First-principles data

amorphous In-Ga oxide (In:Ga = 1:1), O atom (bonded to 2 In and 2 Ga at 1.94 to 2.34 Å), defect-free, quenched sample 2 / HSE06 on r2SCAN geometries (remark: such values missed their lab check; a learned potential made the glass) / nuclear quadrupole coupling constant C_Q of ¹⁷O: 2.23 MHz
an O vacancy near the interface of SiO2 on the polar faces of GaN, 2.7 Å into the amorphous SiO2 from interface 2, the N face, (000-1), of GaN against SiO2, at a site bonded to 2 Si / r2SCAN (remark: one site in one model; one charge is only metastable; not converged with the cell's size; the same calculation in HSE06 missed its lab check) / (+2/+1) charge transition level above the VBM of GaN: 3.33 eV / (+2/0) charge transition level above the VBM of GaN: 2.64 eV
gas-phase reaction AlMe2Et → AlHMe2 + C2H4 / r2SCAN-D4//PBE0-D3(BJ) (remark: the same calculation in ωB97M-V missed its lab check; the saddle lies below the separated products) / one-step enthalpy of the transition state relative to the reactants at 298 K: 111.1 kJ/mol
single Sn-for-Si substitution in the terminating Si plane of IrSi(011), b < a < c setting / r2SCAN+rVV10 on rescaled rev-vdW-DF2 geometries (remark: the same calculation in rev-vdW-DF2 missed its lab check on pure metals) / ΔE_sub for host + α-Sn(s) → Sn-substituted host + Si(s): 0.31 eV
bare rutile TiO2(110), ordered monolayer of the thiol C8H18S (R-SH → RS* + H*, R = octyl, H* on a surface anion), 5.23 molecules per nm², 2 per cell / rev-vdW-DF2 (remark: this kind of calculation missed its lab check; sensitive to the slab's thickness; such changes were mostly too negative; not every molecule is bonded to the surface; protons moved, so the layer isn't quite the equation's product) / work function shift ΔΦ on coating (vacuum-level step, excluding band bending): -1.62 eV
Si, Rh on a lattice site (RhSi) / HSE06 / most positive stable charge state: 1 e / minimum stable charge q_min: -1 e
gaseous SnF2Br2, name: dibromodifluorotin / PBE0-D3(BJ)//ωB97X-D3(BJ) (remark: not checked against measurements) / vertical ionisation energy (VIE): 11.31 eV / IP_ad: 10.95 eV / vertical first electron affinity: 1.54 eV / EA_adiab: 2.69 eV / anion vertical electron detachment energy (VEDE): 3.74 eV
the reaction Si2H6* → 2 SiH3* on Ru(0001) precovered with 5.9 O per nm², 1.02 nm² cell / r2SCAN+rVV10//rev-vdW-DF2 (remark: the same calculation in rev-vdW-DF2 missed its lab check on clean surfaces' barriers) / Ea,rev (from separately adsorbed products): 0.73 eV / ETS − E(gas-phase reactant): -3.99 eV